Simulation summary

Mn2AsP in P-6m2 | r2SCAN | ⟨V<sub>Bader</sub>⟩(Mn): 10.7 Å³ | ⟨V<sub>Bader</sub>⟩(As): 21.2 Å³ | ⟨V<sub>Bader</sub>⟩(P): 19.9 Å³
Ti<sub>3</sub>Pd<sub>2</sub>Zn in P4mm | r2SCAN | real relative permittivity (n² − k²) at 633 nm: 1.6 | imaginary permittivity ε″ at 633 nm: 25
K<sub>2</sub>Pt(SeO<sub>3</sub>)<sub>2</sub> in C2/m | r2SCAN+rVV10 | nearest-neighbour Se–O distance: 1.67 Å | nearest-neighbour Pt–O distance: 2.01 Å | nearest-neighbour K–O distance: 2.61 Å
Cs2Sr2SbP in P4mm | r2SCAN+rVV10 | n(P 3p) per atom summed over filled states: 4.9 | occupied P 3p band centre relative to the VBM: -0.56 eV